Crystal & Case & Method & Remark & Result \\
\hline
the Ni adatom on Si-terminated fluorite NiSi2(111) & ideal cut, lowest-energy termination & r2SCAN + transition-state theory with r2SCAN vibrations & this method missed its lab check on pure metals' adatoms; which defect holds an off-stoichiometry is unsure; a lower path may exist; this ideal face wouldn't be stable in equilibrium & log10 of the surface mass-transport diffusivity δD (cm³/s) at 100 °C, stoichiometric crystal -49.9; log10 of the surface mass-transport diffusivity δD (cm³/s) at 300 °C, stoichiometric crystal -35.2; log10 of the surface mass-transport diffusivity δD (cm³/s) at 400 °C, stoichiometric crystal -31.1 \\
Ir adatom on MnP-structured IrSi(011) with Si termination & ideal surface with the energetically preferred termination & PBEsol + transition-state theory with r2SCAN vibrations & the same calculation in r2SCAN missed its lab check on pure metals' adatoms; the perfect crystal would probably distort at 0 K; the crystal distorts easily, so it may depend on the cell; may not be converged with the cell's size & log10 of the surface-layer thickness–diffusivity product for mass transport (δD, cm^3 s^-1), 100 °C, across [100], at exact stoichiometry -46.7; log10 of the surface-layer thickness–diffusivity product for mass transport (δD, cm^3 s^-1), 300 °C, across [100], at exact stoichiometry -33.9; log10 of the surface-layer thickness–diffusivity product for mass transport (δD, cm^3 s^-1), 400 °C, across [100], at exact stoichiometry -30.4 \\